HfSiO4 (I41/amd), titanium–vacancy defect pair (TiHf–VO), charge -2, spin 1, about Cs symmetry, nucleus: O with 1 Si at 1.58 Å and 1 Hf at 1.99 Å, 2.89 Å from the atom with the most spin; DD-PBE0 on HSE06 geometries; ¹⁷O isotropic hyperfine coupling constant -4.12 MHz; ¹⁷O anisotropic hfi parameter (A∥ − a)/2 -0.87 MHz; ¹⁷O NQCC -3.69 MHz; Voronoi spin population of the atom 0.013 electrons
fluorinated (-111)-oriented surface of monoclinic-phase HfO2 with fluorine at 18.3 atoms per square nanometre, recoil ejection of O from the surface, kick along the outward normal to the O atom, which has 4 O-Hf bonds to the surface and lies 2.94 Å below the highest atom, 1.31 nm² cell at 0 K, one trajectory after a recoil of 18.95 eV; r2SCAN molecular dynamics; force on oxygen directed back towards the surface at 48.35 fs 1.08 eV/Å; force on oxygen directed back towards the surface at 66.13 fs 0.56 eV/Å; force on oxygen directed back towards the surface at 89.08 fs 0.16 eV/Å; force on oxygen directed back towards the surface at 115.1 fs 0.05 eV/Å; force on oxygen directed back towards the surface at 142.24 fs 0.02 eV/Å
reaction AlCpI2* → AlCpI* + I* on Al-terminated NiAl(100); rev-vdW-DF2 (remark: this method missed its lab check); apparent activation energy relative to the gas-phase reactant -3.39 eV
zinc-blende GaP, cadmium–oxygen defect pair (CdGa–OP), charge -1, spin 1/2, about C3v symmetry, nucleus: Ga with 4 P at 2.36 to 2.38 Å, 4.0 Å from the atom with the most spin, mean of 6 alike; hybrid DFT (HSE06) (remark: this charge is never the stable one; probably depends on the cell's size; the isotropic part lacks core polarization); Fermi contact term for ⁶⁹Ga 113 MHz; b(⁶⁹Ga) (axial hf term, A∥ = a + 2b) 2.90 MHz
clean Ru(0001), band of the symmetric Ru-B stretch of B bonded to three Ru (one mode per cell) at the reacting site after the step BH3 → BH2* + H*, 1.0 nm² cell; DFT-PBEsol (remark: such values missed their lab check in r2SCAN+rVV10; the product may have lower forms); harmonic frequency 561 cm-1
the aqueous oxidation of the Si-Si bond of SiF-Si at a corner of a ten-atom cage cut from silicon and capped with H, as on a (111) face (a cluster model of silicon) by H2O2 with HCl, 3 further explicit waters, etchant at 1 mol/L, its parts already together, multistep oxidation; LC-ωPBE-D3(BJ)/SMD//B3LYP-D4 (remark: this method missed its lab check); Δ‡G at 25 °C (greatest increase from the reactants or any preceding local minimum) 117.5 kJ/mol; per-bond log10 TST rate (rate in s⁻¹) for 1 M preassociated etchant at T = 25 °C -7.8
aqueous cleavage of the Si-N bond of Si(OPO(OH)2)(OH)2-NHSiH3 (a cluster model of nitride in phosphoric acid) by water (helped by NH3), 3 further explicit waters, etchant at 1 mol/L, associative path; ωB97M-V/C-PCM//B3LYP-D4 (remark: this method missed its lab check; ωB97M-V's Si-N barriers are far below those from measured etch rates); Δ‡G at 25 °C (greatest increase from the reactants or any preceding local minimum) 62.8 kJ/mol; log₁₀(k_TST/s⁻¹) per bond (25 °C, [etchant] = 1 M) 1.8
RhSi (Pnma), Zr on Si's site; optB86b-vdW on r2SCAN geometries (remark: not checked against measurements); solution energy of Zr relative to bulk Zr and bulk Si 1.35 eV
AlP (F-43m) with Si on 3.12% of the Al sites (7.6×10²⁰ cm⁻³), periodic array of neutral dopants, at the undoped r2SCAN lattice; DFT (r2SCAN) (remark: the same calculation in HSE06 missed its lab check); relative change in optical effective mass due to spin-orbit coupling for the undoped host with rigid bands at the same electron density 0.0 %
α-cristobalite SiO2(101) with 4.9 single silanols per nm², etch step (*O)3Si(CH3) + HF(g) + H2O(g) → (*O)3SiF + CH4(g) + H2O(g) (HF replacing CH3, with H2O as the proton's relay), 1.63 nm² cell; RPBE//r2SCAN+rVV10 (remark: not checked against measurements); E(slab with both reactants co-adsorbed) − E(slab) − ΣE(isolated molecules) -0.77 eV; energy of the separated products relative to the separated reactants for the best site found -1.49 eV
clean Pt(111), O atom (in O2; bonded to O, and to Pt of the surface) of reacted O3 (split into O2 (on Pt) and O (on Pt)), coverage 0.94 per nm²; r2SCAN+rVV10 (remark: other products may be lower); interatomic distance between bonded O atoms 1.39 Å; adsorbate–surface O–Pt bond length 2.00 Å; height above the topmost non-hydrogen atom of the adsorbate-free surface 1.8 Å
fluorinated wurtzite ZnO(10-10) with 11.9 F per nm², surface Zn atom (bonded to O and 2 F, and to F of the adsorbate; 0.8 Å below the adsorbate-free surface's top heavy atom) beside reacted F2 (split into 2 × F (on Zn)), coverage 0.75 per nm²; HSE06 ΔSCF on r2SCAN+rVV10 geometries (remark: its lab check passed, but had no case like this; the surface is metastable, as it has a lower form; other products may be lower); ΔEB(Zn 2p3/2) relative to the substrate line 0.44 eV